First-principles data

We ran DFT-r2SCAN on La₃SbO₄Cl₄ (Pmm2) and found that its electron mass (along a) is 0.97 m_e, its electron mass (along b) is 1.2 m_e and its electron mass (along c) is 4.0 m_e.
We ran r²SCAN+rVV10 on LuOBr (P4/nmm) and found that its electron mass (in the ab plane) is 0.40 m_e and its electron mass (along c) is 1.4 m_e.
We ran DFT-r2SCAN on thallium silver hafnium sulfide (TlAgHfS₃) (P2₁/m) and found that its electron mass (along b) is 0.57 m_e, its electron mass (at 4° from the normal to the bc plane) is 1.2 m_e and its electron mass (at 4° from c) is 4.2 m_e.
We ran DFT-r2SCAN on Cu₃O₂(BO₃) (P2₁/c) and found that its electron mass (along b) is 4.1 m_e, its electron mass (at 13° from the normal to the ab plane) is 8.5 m_e and its electron mass (at 13° from a) is 15 m_e.